First-principles data

[MACE-MPA-0 (machine-learned potential)] Ta3WGe3 in R3m: ΔEf = 0.14 eV per atom
[PBEsol] Au6 Fe2 Li1 in C2/m, monoclinic: ΔEf = 0.00 eV per atom
[N12] Cu1 Ni1 Pt1 in P3m1, trigonal: ΔEf = 0.04 eV per atom
[r²SCAN] C2 La1 Ru1 in P41, tetragonal: ΔEf = -0.31 eV per atom
[HSE06] C3 N2 Ti6 in C2/m, monoclinic (remark: doubtful: it includes the strain energy of another functional's geometry): ΔEf = -1.39 eV per atom
[TM] CdHfF6 in R-3 (remark: doubtful: it includes the strain energy of another functional's geometry): ΔEf = -3.23 eV per atom
[MS1] Fe1 I4 Li1 in P2/m, monoclinic, ferromagnetic (remark: doubtful: it includes the strain energy of another functional's geometry): ΔEf = -0.60 eV per atom
[PBEsol] Al1 Cu2 Rh1 Sc4 in R-3m, rhombohedral: ΔEf = -0.50 eV per atom